Simulation summary

| Formula | Space group | Theory | Cell volume per atom [Å^3/atom] |
|---|---|---|---|
| Fe3Co10Pd | No. 156 | EAM (force field) | 12 |
| WCrO6 | No. 191 | DFT (LDA) | 14 |